crystal  system  method  remark  shortest distance from the molecule's Si to an inhibitor's H [Å]  height of the precursor's Si above the undisturbed layer's top heavy atom [Å]  net Bader charge of the adsorbed molecule [e]
amorphous SiO2 surface bearing 4.1 OH groups per nm²  SiH2I2 adsorbed on a full inhibitor layer of (dimethylamino)trimethylsilane (bound by SiMe3(NMe2) + H* → SiC3H9* + C2H7N; 2.8 per nm²), simulation cell cross-section 1.45 nm²  r²SCAN+rVV10  one patch of a glass that a learned potential made; the slab has a lower form  3.02  0.7  0.03
clean (111) facet of Cu  bis(diethylamino)silane adsorbed on a full inhibitor layer of aniline (bound by aniline → C6H6N* + ½ H2; 5.4 per nm²), less one molecule per cell,, simulation cell cross-section 1.48 nm²  r²SCAN+rVV10  -  2.89  2.3  0.01
clean (110) facet of W  SiH2I2 adsorbed on a full inhibitor layer of butanethiol (bound by BuSH → C4H9S* + ½ H2; 6.1 per nm²), less one molecule per cell,, simulation cell cross-section 1.48 nm²  r²SCAN+rVV10  the reference layer relaxed to a lower form  2.83  1.0  0.03
bare TiN(100)  SiH3(NSi2H6) adsorbed on a full inhibitor layer of butanethiol (bound by BuSH → C4H9S* + ½ H2; 5.6 per nm²), 1.78 nm² cell  r²SCAN+rVV10  the reference layer relaxed to a lower form  2.89  3.2  0.01